With ωB97X-D3(BJ), we obtain for the gas-phase SiH2I2 + Al(C2H5)3 ligand-exchange product complex before dissociation into SiHI2CH2CH3 and AlH(C2H5)2 (calculated as a singlet) an Al-H bond distance (bond that forms during the reaction) of 1.61 Å and a MBO(Al–H) for the bond formed during the reaction of 0.91. With ωB97X-D3(BJ), we obtain for gaseous AlH(iPr) (name: hydrido(isopropyl)aluminium) a center–ligand internuclear distance R(Al–H) of 1.611 Å, a center–ligand internuclear distance R(Al–C) of 1.985 Å and an angle between the Al–C and Al–H bonds of 114 deg. Calculations on the gas-phase AlH(CH3)2 + SiH2I2 ligand-exchange product complex before dissociation into Al(CH3)2I and SiH3I (calculated as a singlet) with ωB97X-D3(BJ) yield an Al-H internuclear distance for the bond broken in going from reactants to products of 3.60 Å, an Al–H Mayer BO (bond cleaved in the reaction) of 0.00, a Si-I internuclear distance for the bond broken in going from reactants to products of 3.75 Å, a Si–I Mayer BO (bond cleaved in the reaction) of 0.05, an Al-I bond distance (bond that forms during the reaction) of 2.51 Å and a MBO(Al–I) for the bond formed during the reaction of 0.99. Calculations on the Al_Ir-H_i pair in cubic Ir [Fm-3m, #225] (108-atom host supercell) with r2SCAN yield an Al–H separation in the most stable configuration found of 3.31 Å.